Formula & Symmetry & System & Theory & Result & experimental value \\
\hline
TaZn2N3 & No. 36 & - & r2SCAN+rVV10 & density ρ 7.85 g cm⁻³; E_hull (compound itself excluded from the hull) -100 meV per atom; crystal binding energy relative to isolated atoms 5.07 eV/atom & - \\
Au3Sr10LiO15 & No. 8 & - & r2SCAN+rVV10 & density ρ 6.33 g cm⁻³; E_hull (compound itself excluded from the hull) 48 meV per atom; crystal binding energy relative to isolated atoms 4.93 eV/atom & - \\
IrTaMgNa & No. 129 & - & r2SCAN & density ρ 8.30 g cm⁻³; E_hull (compound itself excluded from the hull) 54 meV per atom; crystal binding energy relative to isolated atoms 4.80 eV/atom; D(EF) 0.41 per eV per atom & - \\
Sn20Cu19I & No. 156 & - & r2SCAN+rVV10 & density ρ 7.98 g cm⁻³; E_hull (compound itself excluded from the hull) 20 meV per atom; crystal binding energy relative to isolated atoms 3.75 eV/atom; D(EF) 0.31 per eV per atom & - \\
CsBiO2 & Pbcm & - & r2SCAN+rVV10 & density ρ 6.49 g cm⁻³; E_hull (compound itself excluded from the hull) 43 meV per atom & - \\
RaCl2 & Fm-3m & no spin & r2SCAN+rVV10 & density ρ 4.71 g cm⁻³; crystal binding energy relative to isolated atoms 4.36 eV/atom & RaCl2 (Pnma): density 4.91 g/cm³ \\
La4C9 & No. 220 & - & r2SCAN & density ρ 5.37 g cm⁻³; E_hull (compound itself excluded from the hull) 49 meV per atom; crystal binding energy relative to isolated atoms 6.74 eV/atom & - \\
TlS & C2/c & - & r2SCAN+rVV10 & density ρ 7.21 g cm⁻³; E_hull (compound itself excluded from the hull) 11 meV per atom; crystal binding energy relative to isolated atoms 3.03 eV/atom & TlS (tetragonal, I4/mcm): density 7.62 g/cm³ \\
Pd6FeLa2 & No. 225 & - & r2SCAN & density ρ 9.43 g cm⁻³; E_hull (compound itself excluded from the hull) 81 meV per atom; crystal binding energy relative to isolated atoms 4.77 eV/atom; D(EF) 0.30 per eV per atom & - \\
Ga3NaGe & No. 123 & - & r2SCAN & density ρ 4.99 g cm⁻³; E_hull (compound itself excluded from the hull) 44 meV per atom; crystal binding energy relative to isolated atoms 2.82 eV/atom; D(EF) 0.24 per eV per atom & - \\
TaAsO4 & No. 82 & - & r2SCAN & density ρ 5.98 g cm⁻³; crystal binding energy relative to isolated atoms 5.97 eV/atom & - \\
Pt2YCa2 & No. 148 & - & r2SCAN & density ρ 7.43 g cm⁻³; E_hull (compound itself excluded from the hull) 30 meV per atom; crystal binding energy relative to isolated atoms 4.93 eV/atom; D(EF) 0.49 per eV per atom & - \\
KNa3Mg4H12 & Im-3 & - & r2SCAN & density ρ 1.58 g cm⁻³; crystal binding energy relative to isolated atoms 2.26 eV/atom & - \\
Tl3BaSr8PdNb11O40 & Pm & - & r2SCANh & density ρ 5.85 g cm⁻³; E_hull (compound itself excluded from the hull) 16 meV per atom & - \\
Zn2Pt6Ni & No. 38 & - & r2SCAN & density ρ 17.50 g cm⁻³; E_hull (compound itself excluded from the hull) 10 meV per atom; crystal binding energy relative to isolated atoms 4.97 eV/atom; D(EF) 0.69 per eV per atom & - \\
Ni7Sc3B2 & No. 166 & - & r2SCAN & density ρ 6.59 g cm⁻³; E_hull (compound itself excluded from the hull) 7 meV per atom; crystal binding energy relative to isolated atoms 5.30 eV/atom; D(EF) 0.60 per eV per atom & - \\
RhLa4Te3 & No. 214 & - & r2SCAN+rVV10 & density ρ 6.68 g cm⁻³; crystal binding energy relative to isolated atoms 5.32 eV/atom; D(EF) 0.536 per eV per atom & - \\
OsNbTi4 & No. 12 & - & r2SCAN & density ρ 8.05 g cm⁻³; E_hull (compound itself excluded from the hull) 24 meV per atom; crystal binding energy relative to isolated atoms 5.82 eV/atom; D(EF) 1.15 per eV per atom & - \\
CaRb2Br2F2 & No. 139 & - & r2SCAN+rVV10 & density ρ 3.81 g cm⁻³; crystal binding energy relative to isolated atoms 4.11 eV/atom & - \\
In2SiF6 & No. 164 & - & r2SCAN & density ρ 4.43 g cm⁻³; E_hull (compound itself excluded from the hull) 19 meV per atom; crystal binding energy relative to isolated atoms 4.38 eV/atom & - \\
HfScLaSrO6 & No. 7 & - & r2SCAN & density ρ 6.72 g cm⁻³; E_hull (compound itself excluded from the hull) 7 meV per atom; crystal binding energy relative to isolated atoms 7.05 eV/atom & - \\
CuNaP2O6 & No. 15 & - & r2SCAN & density ρ 3.38 g cm⁻³; E_hull (compound itself excluded from the hull) 63 meV per atom; crystal binding energy relative to isolated atoms 4.91 eV/atom & - \\
HfScHo2B8 & No. 191 & - & PBEsol & density ρ 8.32 g cm⁻³; E_hull (compound itself excluded from the hull) 4 meV per atom; D(EF) 0.27 per eV per atom & - \\
Zr3Ge2C2 & No. 164 & - & r2SCAN & density ρ 6.45 g cm⁻³; crystal binding energy relative to isolated atoms 6.47 eV/atom; D(EF) 0.209 per eV per atom & - \\
Er5Rh2B8 & P-3m1 & - & r2SCAN & density ρ 9.59 g cm⁻³; E_hull (compound itself excluded from the hull) 213 meV per atom; D(EF) 0.34 per eV per atom & - \\
TaZr4Hf3C4N4 & No. 166 & - & r2SCAN & density ρ 10.14 g cm⁻³; E_hull (compound itself excluded from the hull) 8 meV per atom; crystal binding energy relative to isolated atoms 7.71 eV/atom; D(EF) 0.25 per eV per atom & - \\
IrTi7Hf15BiO48 & No. 35 & - & r2SCANh & density ρ 8.16 g cm⁻³ & - \\
YGeBO5 & No. 15 & - & r2SCAN & density ρ 5.40 g cm⁻³; E_hull (compound itself excluded from the hull) 71 meV per atom; crystal binding energy relative to isolated atoms 6.27 eV/atom & - \\
Cs2La2Ta3NbO14 & Cm & - & r2SCAN & density ρ 6.75 g cm⁻³; E_hull (compound itself excluded from the hull) -2 meV per atom; crystal binding energy relative to isolated atoms 6.80 eV/atom & - \\
Ga4Fe3 & No. 12 & - & r2SCAN & density ρ 7.73 g cm⁻³; E_hull (compound itself excluded from the hull) -1 meV per atom; crystal binding energy relative to isolated atoms 3.73 eV/atom; D(EF) 0.35 per eV per atom & density 7.58 g/cm³ (Ga4Fe3 type, monoclinic, direct density measurement) \\
TaSmON2 & No. 19 & - & r2SCAN & density ρ 9.79 g cm⁻³; E_hull (compound itself excluded from the hull) 17 meV per atom & - \\
BaSrSi4 & Pnma & - & r2SCAN+rVV10 & density ρ 3.45 g cm⁻³; E_hull (compound itself excluded from the hull) 7 meV per atom; crystal binding energy relative to isolated atoms 4.36 eV/atom & - \\